We ran r2SCAN+rVV10 and r2SCAN on FeTa2S6 (Cm, #8) (remark: signs depend on the cell's orientation) and found that its piezoelectric stress coefficient (e31) is 0.00 C/m², its piezoelectric stress coefficient (e32) is -0.01 C/m², its piezoelectric stress coefficient (e33) is -0.07 C/m² and its piezoelectric stress coefficient (e35) is 0.00 C/m². We ran r2SCAN on CaInF3 (R3m, #160) (remark: signs depend on the cell's orientation) and found that its piezoelectric stress coefficient (e15) is -0.13 C/m², its piezoelectric stress coefficient (e22) is 0.46 C/m², its piezoelectric stress coefficient (e31) is -0.21 C/m² and its piezoelectric stress coefficient (e33) is 0.97 C/m². We ran r2SCAN on GePN3 (P21, #4) (remark: signs depend on the cell's orientation) and found that its piezoelectric stress coefficient (e14) is 0.06 C/m², its piezoelectric stress coefficient (e16) is -0.04 C/m², its piezoelectric stress coefficient (e21) is -0.17 C/m², its piezoelectric stress coefficient (e22) is -0.05 C/m², its piezoelectric stress coefficient (e23) is 0.28 C/m² and its piezoelectric stress coefficient (e25) is -0.04 C/m². When ZnAl2Te3Se (P1, #1) is calculated with r2SCAN+rVV10 and r2SCAN (remark: signs depend on the cell's orientation), the piezoelectric stress coefficient (e31) is 0.00 C/m², the piezoelectric stress coefficient (e32) is -0.01 C/m², the piezoelectric stress coefficient (e33) is 0.01 C/m², the piezoelectric stress coefficient (e34) is -0.02 C/m², the piezoelectric stress coefficient (e35) is 0.00 C/m² and the piezoelectric stress coefficient (e36) is 0.08 C/m². We ran r2SCAN on CaLaMgNbO6 (Cm) (remark: signs depend on the cell's orientation) and found that its piezoelectric stress coefficient (e11) is 0.09 C/m², its piezoelectric stress coefficient (e12) is -0.10 C/m², its piezoelectric stress coefficient (e13) is -0.25 C/m², its piezoelectric stress coefficient (e15) is -0.21 C/m², its piezoelectric stress coefficient (e24) is 1.21 C/m² and its piezoelectric stress coefficient (e26) is 0.59 C/m². When RbLiCrO4 (P31c, #159) is calculated with r2SCAN (remark: signs depend on the cell's orientation), the piezoelectric stress coefficient (e11) is 0.12 C/m², the piezoelectric stress coefficient (e15) is 0.08 C/m², the piezoelectric stress coefficient (e31) is 0.16 C/m² and the piezoelectric stress coefficient (e33) is -0.23 C/m². When Ga8O5(BO4)(BO3)3 (Cm, #8) is calculated with r2SCAN (remark: signs depend on the cell's orientation), the piezoelectric stress coefficient (e31) is 0.00 C/m², the piezoelectric stress coefficient (e32) is -0.02 C/m², the piezoelectric stress coefficient (e33) is -0.11 C/m² and the piezoelectric stress coefficient (e35) is 0.24 C/m². When Zn2GeSiN4 (P21, #4) is calculated with r2SCAN (remark: signs depend on the cell's orientation), the piezoelectric stress coefficient (e14) is 0.00 C/m², the piezoelectric stress coefficient (e16) is -0.30 C/m², the piezoelectric stress coefficient (e21) is -0.42 C/m², the piezoelectric stress coefficient (e22) is 0.76 C/m², the piezoelectric stress coefficient (e23) is -0.40 C/m² and the piezoelectric stress coefficient (e25) is 0.02 C/m². We ran r2SCAN on CaIn2TiO6 (R3, #146) (remark: signs depend on the cell's orientation) and found that its piezoelectric stress coefficient (e11) is -0.65 C/m², its piezoelectric stress coefficient (e14) is 0.38 C/m², its piezoelectric stress coefficient (e15) is -0.45 C/m², its piezoelectric stress coefficient (e22) is -0.10 C/m², its piezoelectric stress coefficient (e31) is -0.21 C/m² and its piezoelectric stress coefficient (e33) is -0.53 C/m². When InGeAsS (P3m1, #156) is calculated with r2SCAN+rVV10 and r2SCAN (remark: signs depend on the cell's orientation), the piezoelectric stress coefficient (e15) is -0.03 C/m², the piezoelectric stress coefficient (e22) is -0.01 C/m², the piezoelectric stress coefficient (e31) is 0.00 C/m² and the piezoelectric stress coefficient (e33) is -0.20 C/m². We ran r2SCAN+rVV10 and r2SCAN on Al2GeTe (I-42d, #122) (remark: signs depend on the cell's orientation) and found that its piezoelectric stress coefficient (e14) is 0.18 C/m² and its piezoelectric stress coefficient (e36) is 0.19 C/m². We ran r2SCAN+rVV10 and HSE06 on K6MnTe4 (P63mc) (remark: signs depend on the cell's orientation) and found that its piezoelectric stress coefficient (e15) is 0.02 C/m², its piezoelectric stress coefficient (e31) is 0.13 C/m² and its piezoelectric stress coefficient (e33) is -0.40 C/m². We ran r2SCAN on CeHf7O16 (P1) (remark: signs depend on the cell's orientation) and found that its piezoelectric stress coefficient (e21) is -1.34 C/m², its piezoelectric stress coefficient (e22) is -1.04 C/m², its piezoelectric stress coefficient (e23) is -1.67 C/m², its piezoelectric stress coefficient (e24) is 0.14 C/m², its piezoelectric stress coefficient (e25) is 0.10 C/m² and its piezoelectric stress coefficient (e26) is 0.12 C/m². When Cu3TaTe3S (R3m) is calculated with r2SCAN+rVV10 and r2SCAN (remark: signs depend on the cell's orientation), the piezoelectric stress coefficient (e15) is 0.08 C/m², the piezoelectric stress coefficient (e22) is 0.04 C/m², the piezoelectric stress coefficient (e31) is 0.03 C/m² and the piezoelectric stress coefficient (e33) is -0.19 C/m². We ran r2SCAN and PBEsol+U on AgCrS2 (R3m) (remark: signs depend on the cell's orientation) and found that its piezoelectric stress coefficient (e15) is -0.22 C/m², its piezoelectric stress coefficient (e22) is -0.36 C/m², its piezoelectric stress coefficient (e31) is -0.04 C/m² and its piezoelectric stress coefficient (e33) is -0.36 C/m². We ran r2SCAN+rVV10 and r2SCAN on Ag2In2SeS3 (C2, #5) (remark: signs depend on the cell's orientation) and found that its piezoelectric stress coefficient (e14) is 0.06 C/m², its piezoelectric stress coefficient (e16) is -0.31 C/m², its piezoelectric stress coefficient (e21) is -0.30 C/m², its piezoelectric stress coefficient (e22) is -0.06 C/m², its piezoelectric stress coefficient (e23) is 0.27 C/m² and its piezoelectric stress coefficient (e25) is 0.18 C/m². When Ba4As2O (I4mm, #107) is calculated with r2SCAN+rVV10 and r2SCAN (remark: signs depend on the cell's orientation), the piezoelectric stress coefficient (e15) is 0.55 C/m², the piezoelectric stress coefficient (e31) is -0.28 C/m² and the piezoelectric stress coefficient (e33) is 0.79 C/m². When YAl3N4 (Cm) is calculated with r2SCAN (remark: signs depend on the cell's orientation), the piezoelectric stress coefficient (e11) is -0.63 C/m², the piezoelectric stress coefficient (e12) is 0.30 C/m², the piezoelectric stress coefficient (e13) is 0.15 C/m², the piezoelectric stress coefficient (e15) is -1.02 C/m², the piezoelectric stress coefficient (e24) is 0.67 C/m² and the piezoelectric stress coefficient (e26) is 0.15 C/m². When Hf2RuPdSb2 (I-42d, #122) is calculated with r2SCAN (remark: signs depend on the cell's orientation), the piezoelectric stress coefficient (e14) is 0.25 C/m² and the piezoelectric stress coefficient (e36) is 0.32 C/m². When Ge2P2S6 (Pc, #7) is calculated with r2SCAN+rVV10 and r2SCAN (remark: signs depend on the cell's orientation), the piezoelectric stress coefficient (e31) is 0.29 C/m², the piezoelectric stress coefficient (e32) is -0.16 C/m², the piezoelectric stress coefficient (e33) is -0.26 C/m² and the piezoelectric stress coefficient (e35) is 0.08 C/m². When α-cristobalite AlPO4 is calculated with r2SCAN (remark: signs depend on the cell's orientation), the piezoelectric stress coefficient (e14) is -0.27 C/m², the piezoelectric stress coefficient (e25) is -0.27 C/m² and the piezoelectric stress coefficient (e36) is -0.11 C/m². We ran r2SCAN on Sr2Al2O5 (Ima2, #46) (remark: signs depend on the cell's orientation) and found that its piezoelectric stress coefficient (e15) is -1.10 C/m², its piezoelectric stress coefficient (e24) is -0.08 C/m², its piezoelectric stress coefficient (e31) is -0.50 C/m², its piezoelectric stress coefficient (e32) is -0.18 C/m² and its piezoelectric stress coefficient (e33) is 0.25 C/m². We ran r2SCAN+U on BaNiTeO6 (P312) (remark: signs depend on the cell's orientation) and found that its piezoelectric stress coefficient (e14) is -0.14 C/m² and its piezoelectric stress coefficient (e22) is -0.38 C/m². When Ca2AlTiSi2O9F (P1, #1) is calculated with r2SCAN (remark: signs depend on the cell's orientation), the piezoelectric stress coefficient (e11) is -0.01 C/m², the piezoelectric stress coefficient (e12) is 0.02 C/m², the piezoelectric stress coefficient (e13) is 0.07 C/m², the piezoelectric stress coefficient (e14) is -0.03 C/m², the piezoelectric stress coefficient (e15) is -0.04 C/m² and the piezoelectric stress coefficient (e16) is 0.06 C/m².